When La₂IrPd₃In₂ (space group No. 156) is calculated with DFT-r2SCAN, the C_abs/V of a small sphere in water (400–700 nm) is 22 μm²/μm³ and the C_abs/V of a small sphere in water (700–1350 nm) is 5.9 μm²/μm³.
When Sn₂SeS (space group No. 166) is calculated with r²SCAN+rVV10, the real part of the dielectric function at 633 nm is 19 and the imaginary part of the relative permittivity at 633 nm is 34.